Simulation summary

r2SCAN run on w-AlN, substitutional carbon impurity at the nitrogen site paired with a substitutional zinc impurity at the aluminum site (C_N–Zn_Al) (remark: C_N–Zn_Al(+3) has rearranged away from the named sites) finished: transition level above valence band (+3/0) = 0.40 eV
r2SCAN with HSE06 band edges run on HfScCuSe4 [Imma], vacancy on the copper sublattice (V_Cu) finished: transition level above valence band (0/-1) = 0.01 eV, transition level below conduction band (0/-1) = 0.58 eV